{"formula": "V2MoO6", "sg": "P42/mnm", "case": "(1 0 1) facet, 8.1 Å thick film", "xc": "r2SCAN", "ionization potential [eV]": 5.6}
{"formula": "PtPdTe2Se2", "sg": "Pc", "case": "(0 1 0) facet, 6.5 Å thick film", "xc": "PBEsol", "ionization potential [eV]": 5.0}
{"formula": "CdSn5Se6", "sg": "C2/m", "case": "(0 1 0) facet, 12.5 Å thick film", "xc": "TM", "ionization potential [eV]": 4.6}
{"formula": "Ca2HgBr6", "sg": "C2/m", "case": "nanosheet, 2 layers thick", "xc": "HSE12s+SOC", "ionization potential [eV]": 7.9}
{"formula": "ErH3O3", "sg": "P63/m", "case": "(0001) facet, 3.5 Å thick film", "xc": "r2SCAN", "remark": "not the ground state; doubtful", "ionization potential [eV]": 5.1}
{"formula": "YI3", "sg": "R-3", "case": "nanosheet, 2 layers thick", "xc": "HSE12s", "ionization potential [eV]": 7.3}
{"formula": "PbSnS2", "case": "(10-10) thin film, approx. thickness: 8 Å, orientation: {211} (parent cubic basis), substitution: Hg for outermost Pb", "xc": "N12-SX", "ionization potential [eV]": 4.7}
{"formula": "Ge2AlTaO6", "case": "nanosheet", "xc": "TASK", "ionization potential [eV]": 6.3}
{"formula": "Hg2ZnS3", "sg": "Cmc21", "case": "(0 1 0) facet, 10.5 Å thick film", "xc": "PBEsol", "ionization potential [eV]": 5.6}
{"formula": "CsClF6", "sg": "R-3m", "case": "(11-20) facet, 8.6 Å thick film", "xc": "r2SCAN", "ionization potential [eV]": 7.9}
{"formula": "orthorhombic Cd2SnO4", "case": "(1 1 0) facet, 9.7 Å thick film", "xc": "r2SCAN", "ionization potential [eV]": 5.2}
{"formula": "half-Heusler ZrPdGe", "case": "(1 1 0) facet, 10.8 Å thick film", "xc": "LAK", "ionization potential [eV]": 4.0}
{"formula": "In3Ga3STe5", "sg": "Cm", "case": "nanosheet, 2 layers thick", "xc": "SOGGA", "remark": "doubtful", "ionization potential [eV]": 5.0}
{"formula": "Sc3GaAlN5", "sg": "Imm2", "case": "(0 1 0) facet, 8.8 Å thick film", "xc": "PBEsol", "ionization potential [eV]": 4.1}
{"formula": "Ag2Sn3Se8", "sg": "C2/m", "case": "(1 1 0) facet, 13.0 Å thick film", "xc": "r2SCAN+rVV10", "ionization potential [eV]": 5.4}
{"formula": "In3Al2Sb5", "sg": "Imm2", "case": "(1 0 0) facet, 9.0 Å thick film", "xc": "TASK", "ionization potential [eV]": 4.9}